First-principles data

According to PET-OMat-S (machine-learned potential), Y6In2N (space group Fm-3m) has a formation energy of -0.69 eV/atom. According to r2SCAN+D3(BJ), NbTi$_{2}$Si$_{6}$ (space group C222, No. 21) has a near-Fermi-level density of states (DOS, window half-width ≈ 0.2 eV) of 0.282 states/eV per atom. According to MACE-MPA-0 (machine-learned potential), the (10-10) surface of MgSc2Pd3 (space group P-3m1) (4.0 Å film) has a γ$_{surf}$ of 1.26 J m-2. According to r2SCAN, MnCr$_{2}$(11$\bar{2}$0) surface (space group P$\bar{3}$m1, No. 164) (thickness t = 9.8 Å) has an E$_{vac}$ − E$_{F}$ of 4.96 eV. According to PBEsol, a neutral Cd$_{Te}$ center in Cd$_{7}$Se$_{5}$Te$_{2}$ (space group I$\bar{4}$m2, No. 119) (28-atom supercell, referenced to the pure elements) has a defect formation enthalpy ΔH$_{f}$ of 2.89 eV. At the HISS level, Sc4CSe2S (space group Cmmm) shows a bulk modulus K of 105 GPa. At the HSE06 level, LuHOSe(010) surface (space group P2$_{1}$/m, No. 11) (thickness t = 7.8 Å) shows a calculated minimum vertical band gap of 3.828 eV. At the r2SCAN level, In$_{3}$Pd$_{4}$Hf (space group I4/mmm, No. 139) shows a unit-cell edge length a of 4.656 angstrom and a lattice parameter c of 12.93 angstrom. According to r2SCAN+D4, a neutral O$_{i}$ center in ZnCd$_{5}$S$_{2}$Te$_{4}$ (space group P1, No. 1) (24-atom supercell, referenced to the pure elements) has a defect formation enthalpy ΔH$_{f}$ of -0.60 eV. According to LDA, CoLaSrH$_{6}$(110) surface (space group F$\bar{4}$3m, No. 216) (thickness t = 10.3 Å) has a near-Fermi-level density of states (DOS, window half-width ≈ 0.2 eV) of 0.448 states/eV per atom, a degree of spin polarisation around E$_{F}$ of 17.67 % and a maximum local spin moment of 0.241 Bohr magnetons. At the PBEsol level, ordered K$_{2.5}$Li$_{0.5}$Sb (space group R$\bar{3}$m, No. 166) shows a mean atomic volume of 36.7 Å³ per atom. At the HSE06 level, Ru$_{2}$LaSi$_{2}$N(100) surface (space group I4/mmm, No. 139) (thickness t = 10.2 Å) shows a calculated VBM–CBM gap of 0.00 eV.